First-principles data

Calculations on SrAg2P2 (space group I4/mmm) with DFT-LDA yield a density of states N(E) averaged over approximately E_F ± 0.2 eV of 0.373 states/eV per atom.

Calculations on Hf2CrMn3 (space group R-3m) (+0.75% uniaxial strain along [1-100]) with DFT (PBEsol) yield a density of states N(E) averaged over approximately E_F ± 0.2 eV of 0.955 states/eV per atom, a DOS spin polarization near E_F of 34.07 %, a maximum local spin moment of 0.973 μ_B, a strain-induced change in total energy of 0.430 meV atom⁻¹ and a uniaxial normal stress (compression negative) of 1.386 GPa.

Calculations on BeCu2PbSe4 (space group I-42m) with WC yield a density of states N(E) averaged over approximately E_F ± 0.2 eV of 0.387 states/eV per atom.

Calculations on TiW₄C₅ (space group No. 187) with hybrid DFT (HSE06) yield a density of states N(E) averaged over approximately E_F ± 0.2 eV of 0.207 states/eV per atom, a DOS spin polarization near E_F of 32.68 % and a maximum local spin moment of 0.380 μ_B.

Calculations on LaYSi₂ (space group No. 26) (same cell size and shape as CaLaSi₂) with hybrid DFT (HSE06) (remark: doubtful: the k-mesh, or the interpolation on it, may be too coarse) yield a density of states N(E) averaged over approximately E_F ± 0.2 eV of 0.576 states/eV per atom.

Calculations on AlTa (space group No. 71) with hybrid DFT (HSE06) yield a density of states N(E) averaged over approximately E_F ± 0.2 eV of 0.461 states/eV per atom and an average band velocity magnitude at E_F of 6.209 10⁵ m/s.

Calculations on Ba4N3F (space group Pm-3m) with hybrid DFT (HSE06) yield a density of states N(E) averaged over approximately E_F ± 0.2 eV of 0.960 states/eV per atom.

With PBEsol+SOC, we obtain for Cu₃V (space group No. 225) a density of states N(E) averaged over approximately E_F ± 0.2 eV of 0.557 states/eV per atom.